Simulation summary

With HSE06 hybrid DFT, we obtain for Ti substituting for Nb (next to 8 Mo and 6 Nb) in Nb4Mo5 in P-3m1 (1 in 16) a substitution energy E$_{sub}$ of 0.1 eV.
Calculations on NaReF$_{6}$ (0 0 1) in Fm$\bar{3}$m, no. 225 (4.2 Å slab) with DFT-LDA yield an electron work function of 5.7 eV.
With HISS+SOC, we obtain for Ta$_{2}$WMn (0 0 1) in Pmma, no. 51 (8.8 Å slab) an electron work function of 5.1 eV.
Calculations on Rb$_{2}$IBrF$_{2}$ in Cmcm, no. 63 with r²SCAN-L (remark: doubtful: it includes the strain energy of another functional's geometry) yield a ΔH$_{f}$ of -2.0 eV/atom.
Calculations on NbV$_{2}$Mo in P4/mmm, no. 123 with PET-OMAD-S (machine-learned potential) yield a ΔH$_{f}$ of -0.1 eV/atom.
With HSEsol, we obtain for aluminum replacing tin (site 2 of 3) in ordered Sn$_{0.5}$Ge$_{0.5}$ in P$\bar{1}$, no. 2 (1 out of 12) an electronic DOS in a window of about ±0.4 eV centered on the Fermi energy of 0.159 states/eV per atom.
With r2SCAN meta-GGA, we obtain for TaWO$_{4}$ (1 0 0) in Pmn2$_{1}$, no. 31 (5.5 Å slab) a surface energy σ of 1.3 J/m^2.
With DFT-LDA, we obtain for TaCoAl$_{2}$ (1 1 0) in P4/mmm, no. 123 (8.0 Å slab) (remark: doubtful: it includes the strain energy of another functional's geometry) a surface energy σ of 2.6 J/m^2.